- NaLi11Ag6BiSb5 [P-4m2]: r²SCAN volume 18.6 Å³/atom
- W2TaSi6 [C222]: r²SCAN theoretical density 9.69 g/cm³, energy relative to the most stable decomposition products 55 meV per atom, cohesive energy 6.06 eV/atom, electronic density of states at the Fermi level N(EF) 0.21 per eV per atom
- Sc4AsSe3 [P-3m1]: GGA-PBEsol E_form -1.67 eV/atom
- RbAg3Au2 [P6/mmm], (21-31) surface: r²SCAN surface energy per unit area 0.66 J m-2
- TmHF2 [P-3m1]: r²SCAN volume 13.2 Å³/atom
- Cs2TiSnW2O16As2 [P3], (0001) slab: r²SCAN (remark: may be polar) surface energy per unit area 0.31 J m-2
- Ni4Co3Fe [I4/mmm]: r²SCAN volume 10.7 Å³/atom
- NbK3O4 [P-1]: r2SCAN+rVV10 volume 15.8 Å³/atom